1. Cu4MnS5(100) surface in I-4, 4.0 Å thin film: vdW-DF2 density of states within about 0.2 eV of the Fermi level 0.423 states/eV per atom, spin polarisation near the Fermi level 18.38 %, largest spin moment on one atom 1.851 μB
2. BaIn5Rh2(010) surface in Immm, 7.8 Å thin film: GGA-PBEsol density of states within about 0.2 eV of the Fermi level 0.627 states/eV per atom
3. FeNi5 in P4/mmm: r²SCAN density of states within about 0.2 eV of the Fermi level 0.948 states/eV per atom, spin polarisation near the Fermi level -72.42 %, shear modulus (Hill average) 100.7 GPa, Young's modulus (Hill average) 260.6 GPa, elastic constant C11 387.0 GPa, elastic constant C12 84.23 GPa
4. Mo3Nb2Ti in Cmm2: HSE density of states within about 0.2 eV of the Fermi level 0.788 states/eV per atom
5. Cu4Pd7Ti(10-10) surface in P-3m1, 11.1 Å thin film: BEEF-vdW (remark: doubtful: the cell's symmetry or starting geometry may have kept it from a lower structure) density of states within about 0.2 eV of the Fermi level 0.529 states/eV per atom
6. MnRuScSi2(100) surface in I-4m2, 3.9 Å thin film: r2SCAN+rVV10 density of states within about 0.2 eV of the Fermi level 0.542 states/eV per atom, spin polarisation near the Fermi level 40.67 %, largest spin moment on one atom 3.907 μB
7. TiNi5Cu2 in I4/mmm, (100) surface, 9.0 Å film: HSE density of states within about 0.2 eV of the Fermi level 0.315 states/eV per atom
8. CGaMo2 in R3m: HSE density of states within about 0.2 eV of the Fermi level 0.355 states/eV per atom, mean Fermi velocity 6.049 10⁵ m/s
9. LaSeSn(100) surface in P4/nmm, 16.7 Å thin film: HSE (remark: doubtful) density of states within about 0.2 eV of the Fermi level 0.294 states/eV per atom
10. RhNiP in P4/nmm, (100) surface, 6.9 Å film: DFT-LDA density of states within about 0.2 eV of the Fermi level 0.492 states/eV per atom
11. CIrV2, slab cut parallel to the (11-20) plane, approximately 7 Å thick, indexed in the unit cell of the ordered structure: HSE density of states within about 0.2 eV of the Fermi level 0.525 states/eV per atom
12. Al2LaSc in P4/mmm: DFT-LDA density of states within about 0.2 eV of the Fermi level 0.521 states/eV per atom, mean Fermi velocity 4.078 10⁵ m/s
13. Ag2AlBa, slab cut parallel to the (11-20) plane, approximately 11 Å thick, indexed in the ordered unit cell, with Cu on the outermost Ag sites: GGA-PBEsol density of states within about 0.2 eV of the Fermi level 0.739 states/eV per atom
14. CaIrNiP2(100) surface in I-4m2, 9.9 Å thin film: optB88-vdW density of states within about 0.2 eV of the Fermi level 0.547 states/eV per atom
15. Ru6Ti5W(001) surface in Immm, 19.4 Å thin film: r²SCAN density of states within about 0.2 eV of the Fermi level 0.554 states/eV per atom
16. AgAl3Ge2La3(10-10) surface in P-62m, 18.9 Å thin film: GGA-PBEsol density of states within about 0.2 eV of the Fermi level 0.484 states/eV per atom